Computed values

bare (001) surface of monoclinic HfO2, etch step CF3I(g) → CF3 (on 1 O) + I (on 2 Hf), with the surface's O-Hf and Hf-O formed, and O-Hf and Hf-O parted (CF3I breaking its C-I bond), cell area 1.06 nm²; r²SCAN+rVV10 (remark: the surface is metastable, as it has a lower form); zero-point correction to the activation barrier from the adsorbed state: -0.03 eV; change in zero-point energy from the separated reactants to the transition state: -0.02 eV; ZPE correction to the adsorption energy before reaction: 0.02 eV; zero-point energy correction to the reaction energy, from separated reactants to product: 0.07 eV
H-passivated Si(100)-(2×1), each dimer atom bonded to one H, reaction Si-H* + VCl4 → Si-VCl3* + HCl (ligand exchange on a hydrogen-ended surface), surface supercell of 1.18 nm²; r²SCAN+rVV10; zero-point energy correction to the activation energy from the adsorbed state: -0.09 eV; ZPE contribution to the saddle-point energy relative to the separated reactants: -0.08 eV; ZPE correction to the adsorption energy of the unreacted adsorbed state: 0.00 eV; ZPE(separated products) − ZPE(separated reactants): -0.05 eV
H-terminated Ge(110) (one H per surface Ge atom), etch step (*Ge)(*GeH)Ge(OH)2 + HF(g) → (*Ge)GeF(OH)2 + *GeH2 (HF breaking the Ge-Ge chain bond; once the site has reacted with 1 H2O), in-plane cell area of 1.36 nm²; r²SCAN+rVV10; ZPE correction to the activation energy from the adsorbed state: -0.16 eV; vibrational zero-point correction to the saddle-point energy relative to the infinitely separated reactants: -0.08 eV; zero-point energy correction to the adsorption energy prior to reaction: 0.08 eV; ZPE correction to the reaction energy (separated reactants → product): 0.01 eV
amorphous SiO2 with 4.1 OH per nm², etch step (*O)2SiF2 + HF(g) + iPrOH(g) → (*O)SiF3 + *OH + CH3(CH(CH3)(OH))(g) (HF breaking the Si-O back bond, with iPrOH as the proton's relay; once the site has reacted with 1 HF), at the Si that starts bonded to F at 1.57, F at 1.58, O at 1.60 and O at 1.61 Å, whose 1.61 Å bond breaks, 1.45 nm² cell; r²SCAN+rVV10 (remark: one patch of a glass that a learned potential made; one site of one small amorphous model; the surface is metastable, as it has a lower form); ZPE correction to the activation energy from the adsorbed state: -0.05 eV; zero-point contribution to the pre-reaction co-adsorption energy of the two molecules: 0.16 eV
OH-terminated α-Al2O3(0001) with a bridging-OH coverage of 15.3 per nm², reaction O-H* + Mn(EtCp)2 → O-Mn(EtCp)* + EtCpH (first ligand exchange), surface supercell of 1.37 nm²; r²SCAN+rVV10 (remark: crowded by its periodic images); zero-point energy correction to the activation energy from the adsorbed state: -0.16 eV
F/NH-terminated a-Si3N4 (4.3 F/nm², 4.3 NH/nm²), etch step (*N)2(*NH)SiF + HF(g) + HF(g) → (*N)(*NH)SiF2 + *NH + HF(g) (HF breaking the Si-N back bond (to *N), with a second HF as the proton's relay), reacting Si: initial d(Si-F) = 1.59 Å, d(Si-N) = 1.69, 1.80, 1.84 Å, 1.80 Å bond broken, 1.16 nm² supercell; r²SCAN+rVV10 (remark: one patch of a glass that a learned potential made; one site of one small amorphous model; the surface is metastable, as it has a lower form); ZPE correction to the activation energy from the adsorbed state: -0.05 eV; vibrational zero-point correction to the saddle-point energy relative to the infinitely separated reactants: 0.10 eV; zero-point contribution to the pre-reaction co-adsorption energy of the two molecules: 0.15 eV